Q: What does revPBE+D3(BJ) give for tetragonal SnZnCu2O4 in P4mm (pressure: 3 GPa)?
A: The DOS near E_F (about ±0.2 eV) is 0.264 states/eV per atom.